Calculated properties

| crystal | space group | case | functional | remark | result |
|---|---|---|---|---|---|
| K₂GaScO₄ | P2/m | - | HISS+SOC | without LO-TO splitting | highest optical phonon frequency at Γ 597 cm^-1 |
| Ti₂VC₂Si | P6₃mc | - | PET-OMAD-S (machine-learned potential) | without LO-TO splitting | highest optical phonon frequency at Γ 686 cm^-1 |
| CdZn₃S₃Se | R3m | - | HSE06 | - | computed Eg^dir 2.403 eV; hole effective mass (harmonic mean over directions) 0.383 m₀ |
| Mg₃ZnO₄ | P4/mmm | -3% uniaxial strain along [100] | PBEsol | - | average volume per atom 9.3 A^3/atom |
| ScYAlN₃ | P3̄m1 | - | r2SCAN+SOC | - | computed Eg^dir 1.516 eV |
| Ga₃Al₃P₂Sb₄ | P3m1 | - | PBEsol | without LO-TO splitting | highest optical phonon frequency at Γ 411 cm^-1 |
| CuPbSeTe | Pmn2₁ | - | r2SCAN+rVV10 | - | lowest q = 0 optical phonon frequency ν_opt (minus sign if imaginary) 18.90 cm^-1 |
| Ge₄S₂Se₅Te | P3m1 | - | r²SCAN | - | computed bandgap 0.00 eV |